DFT results

At the PET-MAD-S 1.6 (machine-learned potential) level, GeCSi₆ in Cmm2 shows an atomic volume of 18.8 Å³ per atom.
According to rev-vdW-DF2, Mg₂CdI₆ (magnesium cadmium iodide) in C2/m (at 8 GPa) has an atomic volume of 28.0 Å³ per atom.
At the rev-vdW-DF2 level, Hf₂ReS₅Te in Cm shows an atomic volume of 21.1 Å³ per atom.
According to r²SCAN, Hf₈NiPd intermetallic in P4/mmm (-2% uniaxial strain along [110]) has an atomic volume of 20.0 Å³ per atom.